DFT (PBEsol) gives the band of the bend of CH bonded to two C and Mg (mixed with the C-C stretch of CH bonded to two C and Mg; the 2nd highest in wavenumber of 4 such; 2 modes per cell) at the reacting site after the step O-SiMe3* + MgCp2 → O-Mg(C5H5)* + Si(C5H5)Me3 (earlier: SiMe3(NMe2) binds at O-H and loses NMe2 as HNMe2) on hydroxylated α-cristobalite SiO2(101) (single silanols, 4.9 OH/nm²) (cell area 1.6 nm²) (remark: such values missed their lab check in r2SCAN+rVV10; the product may have lower forms) a harmonic vibrational frequency (intensity-weighted average) of 994 1/cm.
DFT (PBEsol) gives the band of the Hf-O stretch of O bonded to Hf and Mo (mixed with the Mo-O stretch of O bonded to three Hf and Mo; the higher in wavenumber of 2 such; one mode per cell) at the reacting site after the step O-MoO2Cl* + H2O → O-MoO2(OH)* + HCl (earlier: MoO2Cl2 binds at O-H and loses Cl as HCl) on hydroxylated m-HfO2(-111) with 2.3 terminal and 2.3 bridging OH groups per nm² (cell area 1.3 nm²) (remark: such values missed their lab check in r2SCAN+rVV10; the product may have lower forms) a harmonic frequency of 483 1/cm.
rev-vdW-DF2 gives the band of the antisymmetric Si-N stretch of NH bonded to two Si (one mode per cell) at the reacting site after the step N-H* + SiCl4 → N-SiCl3* + HCl on β-Si3N4(0001) with surface densities of 6.0 nm⁻² for NH2 and 6.0 nm⁻² for NH (cell area 1.5 nm²) (remark: such values missed their lab check in r2SCAN+rVV10; the product may have lower forms) a harmonic frequency of 1015 1/cm.
DFT (PBEsol) gives the band of the antisymmetric Sn-C stretch of CH3 bonded to Sn (one mode per cell) at the reacting site after the step O-SnMe3* + H2O → O-SnMe2(OH)* + CH4 (earlier: SnMe4 binds at O-H and loses Me as CH4) on a-InGaZnO4 with 6.9 surface OH sites per nm² (cell area 1.2 nm²) (remark: such values missed their lab check in r2SCAN+rVV10; one small patch, and a learned potential made the glass; another conformer than in r2SCAN+rVV10; the product may have lower forms) a harmonic frequency of 545 1/cm.
DFT (PBEsol) gives the band of the rock of CH3 bonded to N (mixed with the antisymmetric N-C stretch of CH3 bonded to N; the 4th highest in wavenumber of 4 such; one mode per cell) at the reacting site after the step SiMe3(NMe2) → SiMe3* + NMe2* on bare Ge(100), with buckled dimers (p(2×2)) (1.3 nm² cell) (remark: the product may have lower forms) a harmonic frequency of 1026 1/cm.
r2SCAN+rVV10 predicts that the band of the symmetric C-H stretch of CH3 bonded to three Mo (one mode per cell) at the reacting site after the step OMe* → O* + CH3* (earlier: OMe is adsorbed alone) on bare (110)-oriented Mo (cell area 1.1 nm²) (remark: such values missed their lab check in r2SCAN+rVV10; the product may have lower forms) has a harmonic frequency of 2682 1/cm, a fundamental frequency in the Morse oscillator model of 2550 1/cm and a harmonic frequency with H replaced by D of 1938 1/cm.
r2SCAN meta-GGA gives a Si dopant on an Al site adjacent to a Ca dopant on an Al site in alpha-alumina (charge -2, C1 symmetry, local vibrational mode: the only one, mainly a stretch of O-Si) (remark: its lab check passed, but had no case like this) a harmonic vibrational frequency of 940 1/cm, a harmonic wavenumber for ²⁸Si → ³⁰Si isotopic substitution at the Si atom of the defect of 935 1/cm and a harmonic wavenumber after ¹⁶O → ¹⁸O isotopic substitution of one oxygen atom 1.66 Å from the defect's silicon of 916 1/cm.
rev-vdW-DF2 gives the band of the symmetric Si-H stretch of SiH3 bonded to Si (one mode per cell) at the reacting site after the step Si2H6(g) → SiH3* + SiH3* (at the two atoms of one dimer (bare Si and bare C)) on otherwise H-passivated Si(001)-(2×1) surface (cell area 2.4 nm²) (remark: the product may have lower forms) a harmonic frequency of 2116 1/cm.
rev-vdW-DF2 gives the band of the N-H stretch of weakly hydrogen-bonded NH bonded to three Ga (one mode per cell) at the reacting site after the step N-H* + SiMe3(NMe2) → N-SiMe3* + HNMe2 on saturated GaN(10-10) with one Ga–NH2 bond per topmost Ga and one N–H bond per topmost N (cell area 1.0 nm²) (remark: the product may have lower forms) a harmonic frequency of 3294 1/cm.
rev-vdW-DF2 gives the band of the Hf-N stretch of N bonded to two C and Hf (mixed with the rock of CH3 bonded to N; 2 modes per cell) at the reacting site after the step N-H* + Hf(NMe2)4 → N-Hf(NMe2)3* + HNMe2 on saturated AlN(10-10) with one Al–NH2 bond per topmost Al and one N–H bond per topmost N (cell area 0.9 nm²) (remark: the product may have lower forms) a harmonic vibrational frequency (intensity-weighted average) of 517 1/cm.
r2SCAN+rVV10 predicts that the band of the antisymmetric C-H stretch of CH3 bonded to three Ru (4 modes per cell) at the reacting site before the step AlMe2* → AlMe* + Me* (earlier: AlMe3 monomer dissociates at its bond to Me) on bare (0001)-oriented Ru (cell area 1.0 nm²) (remark: such values missed their lab check in r2SCAN+rVV10; one Me had left the Al atom beforehand, which the equation doesn't show; other bonds also changed, which the equation doesn't show) has a harmonic vibrational frequency (intensity-weighted average) of 2835 1/cm, a fundamental frequency in the Morse oscillator model of 2688 1/cm and a harmonic frequency with H replaced by D of 2092 1/cm.